Task: estimate the r2SCAN result for monoclinic TiMgLi2O4 (C2).
Answer: crystal density 3.50 g/cc, energy above the lowest-energy combination of other phases 27 meV/atom and cohesive energy per atom 5.48 eV per atom

Task: estimate the r2SCAN result for tetragonal Zn8Ni4La (I4/mmm).
Answer: crystal density 8.04 g/cc, energy above the lowest-energy combination of other phases 42 meV/atom, cohesive energy per atom 2.91 eV per atom and DOS at E_F 0.61 per eV per atom

Q: What does r2SCAN give for EuGd2Te4 (P2/m)?
A: The crystal density is 6.33 g/cc, the energy above the lowest-energy combination of other phases is 7 meV/atom and the cohesive energy per atom is 4.50 eV per atom.

Task: estimate the r2SCAN result for rhombohedral Yb2C3N6 (R-3c).
Answer: crystal density 4.56 g/cc, energy above the lowest-energy combination of other phases -36 meV/atom and cohesive energy per atom 5.80 eV per atom

In the lab, La2S3 (Pnma) shows a density of 4.9 g/cm³ (α, pycnometry). In the lab, La2S3 (phase not stated) shows a cohesive energy of 683.6 kcal/mol.
Q: What does r2SCAN give for α-lanthanum sesquisulfide?
A: The crystal density is 4.91 g/cc, the energy above the lowest-energy combination of other phases is -63 meV/atom and the cohesive energy per atom is 5.86 eV per atom.

Task: estimate the r2SCAN result for Ag2CdGeTe2Se2 (C2).
Answer: crystal density 5.76 g/cc, energy above the lowest-energy combination of other phases 19 meV/atom and cohesive energy per atom 2.82 eV per atom

Q: What does r2SCAN give for monoclinic MoGeAs (C2/m)?
A: The crystal density is 7.98 g/cc, the energy above the lowest-energy combination of other phases is 34 meV/atom, the cohesive energy per atom is 4.31 eV per atom and the DOS at E_F is 0.25 per eV per atom.

Task: estimate the r2SCAN result for tetragonal lutetium nickel borocarbide (LuNi2B2C) (I4/mmm).
Answer: crystal density 8.67 g/cc, energy above the lowest-energy combination of other phases -19 meV/atom, cohesive energy per atom 6.16 eV per atom and DOS at E_F 0.54 per eV per atom

Measurements on SrHfO3 (Pnma) find a density of 7.6 g/cm³ (orthorhombic perovskite).
Task: estimate the r2SCAN result for orthorhombic strontium hafnate (SrHfO3) (Pnma).
Answer: crystal density 7.64 g/cc, energy above the lowest-energy combination of other phases -49 meV/atom and cohesive energy per atom 6.99 eV per atom

Q: What does PBEsol give for orthorhombic RuCoSc (Imma)?
A: The crystal density is 7.88 g/cc, the energy above the lowest-energy combination of other phases is 23 meV/atom and the DOS at E_F is 0.86 per eV per atom.

Q: What does r2SCAN give for PbOsO3 (Fd-3m)?
A: The crystal density is 10.70 g/cc, the energy above the lowest-energy combination of other phases is 71 meV/atom, the cohesive energy per atom is 5.02 eV per atom and the DOS at E_F is 0.47 per eV per atom.

Q: What does r2SCAN give for orthorhombic InCuTi (Cmcm)?
A: The crystal density is 7.65 g/cc, the energy above the lowest-energy combination of other phases is 43 meV/atom, the cohesive energy per atom is 3.83 eV per atom and the DOS at E_F is 0.47 per eV per atom.